1. HfZrTi2S8 (Cmm2), +2% biaxial strain in the (001) plane, other dimensions held: PBE mean nearest-neighbor separation 2.407 Å, minimum first-shell distance around S 2.324 Å, distance from S to its farthest first-shell neighbor 2.659 Å